When a free-standing (100) film of 6 cation layers cut from polar orthorhombic (Pca21) Hf0.5Zr0.5O2 (polar axis c, Hf and Zr in alternate planes, 1×2 cell, bare, doped with 1 Zn for Hf and 1 O vacancy per 51 Å² cell, dopants in the outermost cation layer at the face with the lower vacuum level before doping) is calculated with r²SCAN on r²SCAN+rVV10 geometries (remark: not checked against measurements), the solution energy (taking up wurtzite ZnO and giving off monoclinic HfO2) is -0.038 eV per Zn and the change on doping in the vacuum-level step (face with the higher vacuum level before doping minus face with the lower vacuum level before doping) is 0.00 eV.